Simulation summary

Y replacing Sr in Sr-Ag-Zn compound SrAg4Zn (P3m1, no. 156) (1 out of 9) was studied in AM05 (remark: doubtful: it includes the strain energy of another functional's geometry), where its substitutional energy equals 0.2 eV. Ga replacing Zn in Au-Zn compound Au3Zn (P-6m2, no. 187) (1 out of 9) was studied in DFT (PBEsol) (remark: doubtful), where its substitutional energy equals -0.1 eV. Within r2SCAN meta-GGA, P replacing As (site 1 of 2) in In4NAs3 (Amm2, no. 38) (1 out of 12) is found to have a substitutional energy of 0.0 eV. Si replacing Al (11-fold site) in Cr-Pt-Al compound CrPt2Al4 (C2/m, no. 12) (1 out of 24) was studied in r2SCAN meta-GGA (remark: doubtful: it includes the strain energy of another functional's geometry), where its substitutional energy equals 1.1 eV. Within r2SCAN meta-GGA, S replacing O (next to 2 Al and 2 Ga) in copper gallium aluminum oxide CuGa3Al2O8 (Imm2, no. 44) (1 out of 16) is found to have a substitutional energy of 3.7 eV. Within DFT-LDA, Tl replacing Pb (site 4 of 4) in Pb4Sn2S3Se3 (P1, no. 1) (1 out of 8) (remark: doubtful: it includes the strain energy of another functional's geometry) is found to have a substitutional energy of 0.5 eV. Within PET-OMAD-S (machine-learned potential), Cl replacing Te (site 1 of 3) in Hg6SeTe5 (P2, no. 3) (1 out of 10) is found to have a substitutional energy of -0.7 eV. Zr substituting for Nb (8-fold site) in Nb4Mo3Cr (P4/mmm) (1 in 16) was studied in SevenNet-0 (machine-learned potential), where its substitutional energy equals 0.3 eV. Within DFT-LDA, Hf replacing Y in yttrium platinum phosphide YPtP (P-6m2, no. 187) (1 out of 12) (remark: doubtful: it includes the strain energy of another functional's geometry) is found to have a substitutional energy of 1.1 eV. Within HSE06 hybrid DFT, Te replacing Se (next to 4 Ca) in barium calcium magnesium selenide BaCa2MgSe4 (Cmcm, no. 63) (1 out of 16) is found to have a substitutional energy of 0.6 eV. Hf replacing Y in lanthanum yttrium antimonide La5Y3Sb8 (R-3m, no. 166) (1 out of 6) was studied in optB88-vdW (remark: doubtful: it includes the strain energy of another functional's geometry), where its substitutional energy equals 1.6 eV. Au replacing Hg (site 1 of 2) in magnesium cadmium mercury sulfide MgCd3Hg2S6 (Cm, no. 8) (1 out of 6) was studied in r2SCAN meta-GGA, where its substitutional energy equals 1.5 eV.